Calculated properties

We ran HISS on the (100) MnCo₅Ga₂ surface in I4/mmm (4.0 Å film) and found that its magnetization M is 1.71 Bohr magnetons per atom. When the (101) CsCuF₃ surface in P4/mbm (8.4 Å film) is calculated with r2SCAN+D3(BJ), the ionization potential (IP) is 6.04 eV. When the (100) surface of GaAl4P4As in Imm2 (7.8 Å film) is calculated with TASK, the ionization potential (IP) is 5.97 eV. When the (101) V₈W surface in I4/mmm (11.3 Å film) is calculated with WC, the work function is 3.40 eV. We ran SCAN+rVV10 on MgLaIr₂Ge₂ in P3̄m1 and found that its mean density of states in a window of roughly ±0.4 eV centred on EF is 0.464 states/eV per atom. We ran r2SCAN on As substituting for Hg in Cu2HgSiS4 in Pmn21 (1 in 4) and found that its calculated maximum gap around the Fermi energy is 0.607 eV and its calculated gap between the highest occupied and lowest unoccupied levels is 0.607 eV. When a (100)-oriented slab of Fe₃Ir (about 8 Å thick ({0001} on the underlying hexagonal axes), with Co for the outermost Fe) is calculated with r2SCAN, the mean density of states in a window of roughly ±0.2 eV centred on EF is 1.086 states/eV per atom, the spin polarisation near the Fermi level is -18.44 % and the max. atomic spin moment ms is 2.691 Bohr magnetons. When the (110) La₂ZnIn surface in P4/mmm (8.0 Å film) is calculated with HSE12, the calculated bandgap is 0.00 eV. When the (110) Hf₂MoPd surface in P4/mmm (7.0 Å film) is calculated with r2SCAN, the mean density of states in a window of roughly ±0.2 eV centred on EF is 1.003 states/eV per atom. When the (010) ordered Mg₀.₅Zn₀.₅Te surface in Pna2₁ (13.3 Å film) is calculated with HISS, the EA is 2.92 eV. When Ag₅InF₈ in I4̄ is calculated with r2SCAN, the cell parameter a is 7.123 Å and the lattice parameter c is 7.276 Å. When the (0001) PdAu₃ surface in P6₃/mmc (9.4 Å film) is calculated with AM05 (remark: doubtful: it includes the strain energy of another functional's geometry), the specific surface energy is 1.33 J m⁻².